{"compound": "Mg2ZnBe3As3H3", "space_group": "R3, no. 146", "method": "r2SCAN", "remark": "doubtful: the cell and its end members may not have kept one structure", "energy of mixing from MgBeAsH and ZnBeAsH in the P3m1 structure [meV/atom]": -0.294}